With PET-MAD, on a structure that it relaxed and DFT didn't, we obtain for the (001) surface plane of As2 K1 Rh2 (I4/mmm) (slab: large) a CO adsorption energy from relaxation with a machine-learned potential of -0.34 eV.